First-principles data

When trigonal TiS2(0001) deposited on PuBr3-type DyCl3(021) is calculated with r2SCAN+rVV10, the ideal work of separation is 0.126 J m⁻², the shortest nearest-neighbour distance across the interface is 3.21 Å and the dipole-induced potential shift at the interface is 0.138 eV.